Computed values

BaSiTeO6 [P312, #149]
functional: HSE06
electronic part of the relative permittivity (ε_el): 3.07
optical index n: 1.75
Δn: 0.092
below-bandgap Fresnel reflectance: 0.075
electronic polarizability volume: 12.3 Å³ per formula unit

GaAlSeS [P3m1]
functional: HSE06
electronic part of the relative permittivity (ε_el): 5.79
optical index n: 2.41
Δn: 0.340
below-bandgap Fresnel reflectance: 0.170
electronic polarizability volume: 13.6 Å³ per formula unit